When the gas-phase dissociative electron attachment e⁻ + Ni(C2Me2)(CO)2 → Ni(CO)2⁻ + MeC≡CMe (C2Me2: 2-butyne) is calculated with PBE0-D3(BJ)//ωB97X-D3(BJ) (remark: not checked against measurements; the double hybrid and the other functionals disagree), the thermochemical threshold at 0 K is 0.94 eV.
When IrF(g) + e⁻ → Ir⁻(g) + F(g) is calculated with ωB97M-V//ωB97X-D3(BJ) (remark: not checked against measurements; unsure, as CCSD(T) disagrees; includes a large, rough spin-orbit shift), the thermochemical threshold at 0 K is 2.78 eV.
When O⁻ formation from gaseous MoO(NH2) by electron-induced ion-pair dissociation, leaving Mo(NH2)⁺ is calculated with B2GP-PLYP-D3(BJ)//ωB97X-D3(BJ) (remark: not checked against measurements), the thermochemical threshold at 0 K is 12.11 eV.
When the gas-phase dissociative electron attachment e⁻ + HiPr-amd → (CH3)2CHNHC(CH3)NC(CH3)2 + H⁻ (parent molecule: N,N'-diisopropylacetamidine) is calculated with r2SCAN-D4//ωB97X-D3(BJ) (remark: not checked against measurements), the thermochemical threshold at 0 K is 2.73 eV.
We ran r2SCAN-D4//ωB97X-D3(BJ) on dissociative attachment (e + IrH → Ir + H⁻, gas phase) (remark: not checked against measurements; includes a large, rough spin-orbit shift) and found that its thermochemical threshold at 0 K is 2.45 eV.
When the gas-phase ion-pair formation e⁻ + GeHEt2 → GeHEt⁻ + C2H5⁺ + e⁻ is calculated with CCSD(T)//ωB97X-D3(BJ) (remark: not checked against measurements), the thermochemical threshold at 0 K is 9.25 eV.
We ran ωB97M-V//ωB97X-D3(BJ) on electron-impact dissociative attachment of P(O)H2 gas forming PH2 and O⁻ (remark: not checked against measurements) and found that its thermochemical threshold at 0 K is 3.15 eV.
When the gas-phase dissociative electron attachment e⁻ + Ga(tBu)3 → Ga(tBu)2 + tBu⁻ is calculated with B2GP-PLYP-D3(BJ)//ωB97X-D3(BJ) (remark: not checked against measurements), the thermochemical threshold at 0 K is 2.71 eV.
We ran CCSD(T)//ωB97X-D3(BJ) on dissociative electron capture by gaseous AlCl(NH3) to form the AlCl⁻ anion and neutral NH3 (remark: not checked against measurements) and found that its thermochemical threshold at 0 K is 0.29 eV.
We ran ωB97M-V//ωB97X-D3(BJ) on dissociative electron ionisation of an isolated AsH2(NH2) molecule into AsH(NH2)⁺, atomic hydrogen and 2 outgoing electrons (remark: not checked against measurements) and found that its thermochemical threshold at 0 K is 10.22 eV.
When the reaction Mo(OAc)3(g) + e⁻ → Mo(OAc)2⁺(g) + OAc⁻(g) + e⁻ is calculated with ωB97M-V//ωB97X-D3(BJ) (remark: not checked against measurements), the thermochemical threshold at 0 K is 8.34 eV.
When dissociative electron ionisation of an isolated AlH(NCO) molecule into Al(NCO)⁺, atomic hydrogen and 2 outgoing electrons is calculated with CCSD(T)//ωB97X-D3(BJ) (remark: not checked against measurements), the thermochemical threshold at 0 K is 10.69 eV.
We ran r2SCAN-D4//ωB97X-D3(BJ) on electron-impact dissociative attachment of VOBr gas forming VO and Br⁻ (remark: not checked against measurements) and found that its thermochemical threshold at 0 K is 0.35 eV.
When dissociative electron ionisation of an isolated SnOI molecule into SnI⁺, atomic oxygen and 2 outgoing electrons is calculated with ωB97M-V//ωB97X-D3(BJ) (remark: not checked against measurements), the thermochemical threshold at 0 K is 10.36 eV.
We ran ωB97M-V//ωB97X-D3(BJ) on the gas-phase ion-pair formation e⁻ + OMCTS → C7H21O4Si4⁺ (SMILES C[Si]1O[Si](C)(C)O[Si](C)(C)O[Si](C)(C)O1) + CH3⁻ + e⁻ (parent molecule: octamethylcyclotetrasiloxane) (remark: not checked against measurements) and found that its thermochemical threshold at 0 K is 9.55 eV.
We ran r2SCAN-D4//ωB97X-D3(BJ) on the gas-phase dissociative electron attachment e⁻ + LaCl2(NMe2) → LaCl(NMe2) + Cl⁻ (remark: not checked against measurements) and found that its thermochemical threshold at 0 K is 1.75 eV.
When the Fe⁺ + C6H6 + 2e⁻ product channel in the electron ionization of gas-phase Fe(C6H6) is calculated with ωB97M-V//ωB97X-D3(BJ) (remark: not checked against measurements; spin-contaminated; a ground state's spin is unsure), the thermochemical threshold at 0 K is 8.36 eV.
We ran r2SCAN-D4//ωB97X-D3(BJ) on the gas-phase dissociative electron attachment e⁻ + CHCl=CHCl → CHClCH⁻ (as loosely held pieces) + Cl (parent molecule: (Z)-1,2-dichloroethylene) (remark: not checked against measurements) and found that its thermochemical threshold at 0 K is 1.04 eV.
We ran PBE0-D3(BJ)//ωB97X-D3(BJ) on the gas-phase dissociative ionization e⁻ + HMe-amd → CH3NHC(CH3)NCH2⁺ + H + 2 e⁻ (parent molecule: N,N'-dimethylacetamidine) and found that its thermochemical threshold at 0 K is 9.22 eV.
We ran CCSD(T)//ωB97X-D3(BJ) on the gas-phase dissociative ionization e⁻ + GeH2Me2 → GeHMe2⁺ + H + 2 e⁻ (remark: not checked against measurements) and found that its thermochemical threshold at 0 K is 10.43 eV.
When the gas-phase dissociative ionization e⁻ + BH(NMe2)2 → BH(NMe2) + NMe2⁺ + 2 e⁻ is calculated with PBE0-D3(BJ)//ωB97X-D3(BJ) (remark: not checked against measurements; a ground state's spin is unsure; the ion is taken intact, though it has a lower isomer), the thermochemical threshold at 0 K is 13.32 eV.
When the gas-phase dissociative ionization e⁻ + RuF2(CO)2 → RuF(CO)2⁺ + F + 2 e⁻ is calculated with B2GP-PLYP-D3(BJ)//ωB97X-D3(BJ) (remark: not checked against measurements; a ground state's spin is unsure), the thermochemical threshold at 0 K is 12.55 eV.
When the gas-phase dissociative electron attachment e⁻ + MoCp2 → MoCp⁻ + Cp is calculated with B2GP-PLYP-D3(BJ)//ωB97X-D3(BJ) (remark: not checked against measurements), the thermochemical threshold at 0 K is 4.75 eV.
We ran B2GP-PLYP-D3(BJ)//ωB97X-D3(BJ) on the gas-phase dissociative ionization e⁻ + Ni(OMe)2 → Ni(OMe) + OCH3⁺ (rearranged) + 2 e⁻ (remark: not checked against measurements; spin-contaminated; an electronic state is unsure) and found that its thermochemical threshold at 0 K is 11.18 eV.
When the gas-phase dissociative ionization e⁻ + InMeEt → InMe + C2H5⁺ + 2 e⁻ is calculated with B2GP-PLYP-D3(BJ)//ωB97X-D3(BJ) (remark: not checked against measurements), the thermochemical threshold at 0 K is 8.91 eV.
When the gas-phase dissociative electron attachment e⁻ + AlPhCl2 → AlCl2⁻ + Ph is calculated with B2GP-PLYP-D3(BJ)//ωB97X-D3(BJ) (remark: not checked against measurements), the thermochemical threshold at 0 K is 1.83 eV.
When the gas-phase dissociative electron attachment e⁻ + Ta(NtBu)H → Ta(NtBu) + H⁻ is calculated with PBE0-D3(BJ)//ωB97X-D3(BJ) (remark: not checked against measurements; a ground state's spin is unsure; lacks the spin-orbit correction), the thermochemical threshold at 0 K is 2.16 eV.
We ran r2SCAN-D4//ωB97X-D3(BJ) on the ionizing electron–BH2(PH3) collision in the gas phase that yields the BH2 cation, a neutral PH3 fragment and 2 free electrons (remark: not checked against measurements) and found that its thermochemical threshold at 0 K is 10.25 eV.
We ran B2GP-PLYP-D3(BJ)//ωB97X-D3(BJ) on F⁻ formation from gaseous ClF4 by electron-induced ion-pair dissociation, leaving ClF3⁺ (remark: not checked against measurements) and found that its thermochemical threshold at 0 K is 9.62 eV.
When dissociative electron ionisation of an isolated SnF(NH2)2 molecule into Sn(NH2)2⁺, atomic fluorine and 2 outgoing electrons is calculated with B2GP-PLYP-D3(BJ)//ωB97X-D3(BJ) (remark: not checked against measurements), the thermochemical threshold at 0 K is 11.50 eV.
When the gas-phase dissociative electron attachment e⁻ + EtCOOH → CH3CH2CO⁻ + OH (parent molecule: propionic acid) is calculated with B2GP-PLYP-D3(BJ)//ωB97X-D3(BJ) (remark: not checked against measurements), the thermochemical threshold at 0 K is 4.28 eV.
When CF3C(O)OC(O)CF2⁻ formation by electron attachment to gas-phase (CF3CO)2O with loss of a neutral fluorine atom (parent molecule: trifluoroacetic anhydride) is calculated with B2GP-PLYP-D3(BJ)//ωB97X-D3(BJ) (remark: not checked against measurements), the thermochemical threshold at 0 K is 2.18 eV.